Task: estimate the HSEsol result for RbInSbH in P3m1.
Answer: computed VBM–CBM gap 1.17 eV

Q: What does hybrid DFT (HSE06) give for C1 Se2 in C222₁, orthorhombic?
A: The computed VBM–CBM gap is 1.59 eV.

In experiments on Te1 Zn1 (phase not stated), the band gap is 2.26 eV (300 K, direct; zincblende and wurtzite not distinguished).
Q: What does SOGGA11-X give for Te1 Zn1 in P6₄22, hexagonal?
A: The computed VBM–CBM gap is 2.86 eV.

In experiments on Cs2AgSbBr6 (Fm-3m), the band gap is 1.64 eV (double perovskite, indirect).
Task: estimate the LAK result for double perovskite Cs2AgSbBr6 in Fm-3m.
Answer: computed VBM–CBM gap 1.38 eV